Compound	Symmetry	Case	expt.	Functional	Remark	Result
HfSTe	-	sheet	-	GGA-PBE	-	lowest optical phonon at the zone centre (negative if imaginary) 76.87 cm⁻¹
Nb3MoN4	Pmm2	+3% uniaxial strain along [010]	-	optB88-vdW	-	density of states within about 0.2 eV of the Fermi level 0.302 states/eV per atom
Cu2O3Sr	Cmmm	-	-	GGA-PBE	-	volume 13.6 Å³ per atom
ZrSnSe4	-	sheet	-	DFT-LDA	-	work function 5.99 eV
MoS8TaW2	Pmm2	strained +2.25% in shear between [100] and [001]	-	r2SCAN+D3(BJ)	-	mean distance to the nearest neighbour 2.405 Å; shortest distance from Ta to its first shell of neighbours 2.424 Å; longest distance from Ta to its first shell of neighbours 2.450 Å
Hf3N5Zr2	R-3m	(0001) in-plane biaxial strain of -1.5%	-	GGA-PBE	-	density of states within about 0.2 eV of the Fermi level 0.330 states/eV per atom; energy relative to the unstrained cell 7.880 meV/atom; mean in-plane stress, positive in tension -7.070 GPa
GeBiSbTe4	-	sheet, -1% uniaxial strain in its plane, at right angles to a shortest lattice vector	-	GGA-PBEsol	doubtful	ionization potential 5.20 eV
BaBi2Ru	I4/mmm	-	-	GGA-PBE	doubtful	density of states within about 0.2 eV of the Fermi level 0.445 states/eV per atom
Cl2Co	P-3m1	with the lattice vectors of CoBr2	unstrained Cl2Co (rhombohedral, R-3m): ordered moment = 3.1 μB (for Co, neutron diffraction)	rVV10	-	largest spin moment on one atom 2.537 μB
NaCrO2	C2/m	+1.5% biaxial strain in the (001) plane	-	PBE+U	-	largest spin moment on one atom 2.820 μB
S2Se2SnZr	-	2D slab	-	HSE	-	calculated band gap 0.43 eV
LaY2	P-6m2	-1.2% [11-20] uniaxial strain	-	PET-OMAD-S (machine-learned potential)	-	energy relative to the unstrained cell 0.411 meV/atom; uniaxial stress, positive in tension -0.382 GPa
HfS4Sn	-	2D slab	-	HSE06@PBE	-	electron affinity 5.92 eV
CdMgO4Zn2	Cm	(001) in-plane biaxial strain of +2%	-	GGA-PBE	-	calculated band gap 0.76 eV
Al13Os4	C2/m	+1.5% [100] uniaxial strain, lateral dimensions fixed	-	GGA-PBE	-	density of states within about 0.4 eV of the Fermi level 0.252 states/eV per atom; energy relative to the unstrained cell 2.743 meV/atom; uniaxial stress, positive in tension 3.687 GPa
Hf2ZrS6	-	sheet	-	rev-vdW-DF2	doubtful	mean electron effective mass 0.45 electron masses